Within rev-vdW-DF2, an adlayer of dmap on Al-terminated Ni2Al3(10-11) (1.21 nm² cell, dmap: 1-dimethylamino-2-propoxide) (remark: not checked against measurements) is found to have a coverage-dependent average formation energy per adsorbate, θ = 0.8 nm⁻², relative to CH4, H2O, NH3 and H2 in the gas phase of 1.90 eV, a coverage-dependent average formation energy per adsorbate, θ = 1.7 nm⁻², relative to CH4, H2O, NH3 and H2 in the gas phase of 1.98 eV, a coverage-dependent average formation energy per adsorbate, θ = 2.5 nm⁻², relative to CH4, H2O, NH3 and H2 in the gas phase of 2.27 eV, a coverage-dependent average formation energy per adsorbate, θ = 4.1 nm⁻², relative to CH4, H2O, NH3 and H2 in the gas phase of 2.91 eV and a coverage-dependent average formation energy per adsorbate, θ = 5.0 nm⁻², relative to CH4, H2O, NH3 and H2 in the gas phase of 3.29 eV.

An O atom (bonded to 1 In, 1 Ga and 1 Zn; 3.44 Å from the defect) at an O vacancy (charge +2; the missing O was bonded to 1 In, 1 Ga and 2 Zn; nearest metals Zn at 1.5 Å, Ga at 2.3 Å, In at 2.4 Å, Ga at 3.2 Å and Zn at 3.3 Å) in amorphous InGaZnO4 of low density (5.53 g/cm³) was studied in r2SCAN (remark: not checked against measurements; a learned potential made the glass; without the cell's charged background, about 0.2 eV higher per unit of positive charge; with the core hole its sign may differ), where its O 1s BE shift (initial state only) vs. mean O BE of the defect-free film equals -0.01 eV and its O 1s binding energy shift in the initial-state approximation, relative to the same atom without the defect equals 0.33 eV.

Within ωB97M-V//ωB97X-D3(BJ), the gas-phase dissociative ionization e⁻ + Ti(NHMe)(NMe2)3 → Ti(NHMe)(NMe2)2⁺ + NMe2 + 2 e⁻ (remark: not checked against measurements) is found to have a reaction threshold energy from thermochemistry at 0 K of 9.05 eV.

Zn(CH2CH3)2 on a clean InAs(110) slab (molecular adsorbate, areal density 0.64 nm⁻²) was studied in r²SCAN+rVV10, where its shortest bond length between an Zn atom of the adsorbate and an As atom of the surface equals 2.89 Å and its largest Δd(Zn-C) on adsorption equals 0.063 Å.